Task: estimate the r2SCAN result for CsCl-type LiAu (Pm-3m).
Answer: magnetization M 0.00 μB/atom